Simulation summary

Q: What does r2SCAN+rVV10 give for a Co_V⁰ center in CaCo3O12V4 (Im-3) (40-site supercell)?
A: The highest spin moment of any atom is 2.421 μ_B.

Task: estimate the GGA-PBEsol result for Mg2Au3Ag3 (Immm).
Answer: volume per atom 17.1 Å³ per atom

Q: What does HISS give for In2GaAs2Sb (Pmm2)?
A: The computed largest eigenvalue gap in the neighborhood of the Fermi level is 0.598 eV and the computed E_LUMO − E_HOMO is 0.598 eV.

Task: estimate the GGA-PBEsol result for a H6LiNa2Rh(110) slab (Fm-3m) (t_film = 10.2 Å).
Answer: ionization potential 5.43 eV

Q: What does GGA-PBEsol give for a Cd3S3TeZn(11-20) slab (P3m1) (t_film = 6.2 Å)?
A: The computed Eg (direct) is 1.862 eV.

Q: What does r²SCAN give for an In3Ti2(100) slab (P4/m) (t_film = 10.1 Å)?
A: The work function Φ is 4.12 eV.

Q: What does optB88-vdW give for a Ga2Sr5(001) slab (C2/c) (t_film = 8.1 Å) (remark: doubtful: it includes the strain energy of another functional's geometry)?
A: The surface energy per unit area is 0.60 J m-2.

Q: What does GGA-PBEsol give for Mg4SSe3 (Pm-3m)?
A: The maximum phonon frequency at Γ (simulation cell) is 243.0 cm-1 and the enthalpy of mixing ΔH_mix from the Fm-3m end members MgSe and MgS is 15.82 meV atom⁻¹.

Q: What does HSE give for Sr3LaAg2Zn2 (Cm)?
A: The E_form is -0.21 eV atom⁻¹.

Task: estimate the r²SCAN result for a neutral Rh interstitial in La2Rh4InSn3 (P-4m2) (30-atom cell, from the pure elements) (remark: doubtful: it includes the strain energy of another functional's geometry).
Answer: formation energy 0.71 eV

Q: What does WC give for a Sc2Y3(11-20) slab (R-3m) (t_film = 5.1 Å)?
A: The computed band gap is 0.00 eV.

Q: What does r2SCAN+D3(BJ)-ATM give for a Sb_Si center in HfPtSi (Pnma) (1/8 substitution)?
A: The computed E_LUMO − E_HOMO is 0.000 eV.

Task: estimate the WC result for a Ba2O4Sc(100) slab (I4/mmm) (t_film = 8.3 Å) (remark: doubtful: it includes the strain energy of another functional's geometry).
Answer: surface energy per unit area 0.86 J m-2

Q: What does GGA-PBEsol give for a Zr_Ge⁰ center (site 1 of 3) in Ge6Ni6Zr (P-31m) (relative to the pure elements, supercell of 39 atoms)?
A: The formation energy is 1.05 eV.

Task: estimate the r²SCAN result for a Bi_Si center in CdCu2Se4Si (Pmn21) (1/4 substitution).
Answer: unit-cell parameter a 8.096 angstrom, length of lattice vector b 6.916 angstrom, unit-cell parameter c 6.647 angstrom, mean dopant-site bond length (CN = 4) 2.737 angstrom and relative change in volume per atom 3.801 %

Task: estimate the rVV10 result for CrO6Pd2 (C2/m).
Answer: Voigt–Reuss–Hill shear modulus 37.98 GPa, isotropic Young's modulus in the Voigt–Reuss–Hill (VRH) scheme 97.79 GPa, highest spin moment of any atom 1.790 μ_B and νH 0.287

Task: estimate the HSE result for a Pt6Zn5Zr(010) slab (Cmmm) (t_film = 6.0 Å) (remark: doubtful: it includes the strain energy of another functional's geometry).
Answer: surface energy per unit area 1.65 J m-2

Q: What does r²SCAN give for a Ni_Pt center in NbPt2 (Immm) (1/18 substitution)?
A: The unit-cell parameter a is 2.801 angstrom, the length of lattice vector b is 3.958 angstrom, the unit-cell parameter c is 8.488 angstrom, the mean dopant-site bond length (CN = 12) is 2.778 angstrom and the relative change in volume per atom is -0.870 %.

Task: estimate the mBEEF result for AgCl7Rb2 (C2/m) (remark: doubtful: it includes the strain energy of another functional's geometry).
Answer: E_form -1.14 eV atom⁻¹

Q: What does HSE give for the (100) surface of PdNiP (P4/nmm) (7.1 Å film)?
A: The computed band gap is 0.00 eV.

Task: estimate the GGA-PBEsol result for strontium aluminate (C2).
Answer: unit-cell parameter a 8.978 angstrom, length of lattice vector b 5.071 angstrom, unit-cell parameter c 8.482 angstrom, density 3.544 g/cm3, mean nearest-neighbor separation 1.862 angstrom and lattice angle β of the conventional cell 93.72 deg

Task: estimate the PBEsol+DMFT result for TaCo8 (I4/mmm).
Answer: highest long-lived on-site d-electron moment in the paramagnetic (PM) phase 0.589 μ_B and max. instantaneous d moment 1.558 μ_B

Task: estimate the HSEsol result for an InLa2(010) slab (Pnma) (t_film = 11.1 Å) (remark: doubtful: it includes the strain energy of another functional's geometry).
Answer: surface energy per unit area 0.91 J m-2

Task: estimate the r2SCAN-L result for a neutral As vacancy (site 3 of 3) in In5Ga3As3Sb5 (Cm) (32-atom cell, from the pure elements) (remark: doubtful: it includes the strain energy of another functional's geometry).
Answer: formation energy 2.20 eV

Task: estimate the r2SCAN+rVV10 result for an In_Mg center in chalcopyrite MgSb2Sn (1/10 substitution) (remark: doubtful: it includes the strain energy of another functional's geometry).
Answer: substitution energy 0.78 eV

Task: estimate the GGA-PBEsol result for CrMo3Nb4 (P4/mmm).
Answer: c33 398.3 GPa, c44 54.07 GPa, νH 0.347, polycrystalline P-wave velocity 5.970 km s⁻¹, aggregate shear-wave velocity VS 2.893 km s⁻¹ and Debye temperature from elastic wave velocities 385.3 K

Q: What does OFR2 give for a neutral V vacancy in Ta5VC3 (P3m1) (36-atom cell)?
A: The electronic density of states near the Fermi level (within about 0.4 eV) is 0.384 states/eV per atom.

Q: What does r²SCAN give for Ag5In2Sn2 (P-1)?
A: The volume per atom is 20.8 Å³ per atom.

Task: estimate the r²SCAN result for CdSn4Te5 (I4/m) (remark: doubtful: it includes the strain energy of another functional's geometry).
Answer: E_form -0.28 eV atom⁻¹

Task: estimate the HSE result for a Pt4V(100) slab (I4/m) (t_film = 9.2 Å) (remark: doubtful: it includes the strain energy of another functional's geometry).
Answer: surface energy per unit area 2.34 J m-2

Task: estimate the PBEsol+DMFT result for Ni3PdSe6 (R3).
Answer: highest long-lived on-site d-electron moment in the paramagnetic (PM) phase 0.135 μ_B and max. instantaneous d moment 1.089 μ_B

Task: estimate the GGA-PBEsol result for GaAl2In3P3Sb3 (Pmm2).
Answer: polycrystalline P-wave velocity 4.534 km s⁻¹, aggregate shear-wave velocity VS 2.500 km s⁻¹ and Debye temperature from elastic wave velocities 277.1 K